Simulation summary

cristobalite-type BAsO₄ (space group I4̄), (110) biaxial strain, ε = +2.4% by evGW0@r²SCAN → calculated band gap 8.3 eV
gold tin lead antimonide (Au₄SnPbSb₄) (space group C2/m) by optPBE-vdW → calculated band gap 0.0 eV
Co2PtNi (space group I4/mmm) by AM05 → calculated band gap 0.0 eV
YRh3B2 (space group P6/mmm) by GGA-PBEsol → calculated band gap 0.0 eV
strontium silver gallium sulfide (SrAg₂GaS₄) (space group I4̄2m) by HISS → calculated band gap 0.0 eV
titanium tungsten phosphide (TiWP) (space group Pmmn) by rVV10 → calculated band gap 0.0 eV
Zn6S3Se2Te (space group P3m1), +1.5% biaxial strain in the (0001) plane, other dimensions held by HSE → calculated band gap 1.3 eV
HgPb3S2Se2 (space group Pmm2) by rSCAN → calculated band gap 0.0 eV